* bare TiN(100), MoO2Cl2 adsorbed on a full inhibitor layer of butylamine (bound by BuNH2 → C4H10N* + ½ H2; 5.6 per nm²), less one molecule per cell,, 1.78 nm² cell, gas at 10 Pa: transition-state theory on optB88-vdW//r2SCAN+rVV10 (remark: not checked against measurements; with estimated vibrations) log10 of the equilibrium fractional coverage by the intact molecule at 400 °C, ignoring reactions 0.0
* bare cubic TaN(100), distorted, HfCl4 adsorbed on a full inhibitor layer of butylphosphonic acid (bound by BuPO3H2 → PC4H10O3* + ½ H2; 5.2 per nm²), less one molecule per cell,, 1.54 nm² cell, gas at 10 Pa: transition-state theory on rev-vdW-DF2//r2SCAN+rVV10 (remark: not checked against measurements; its electronic state is in doubt; the adsorbed precursor has a lower state, perhaps behind a barrier; the ideal slab's distortion is peculiar to this cell; the reference layer relaxed to a lower form; with estimated vibrations) log10 of the equilibrium fractional coverage by the intact molecule at 250 °C, ignoring reactions -8.9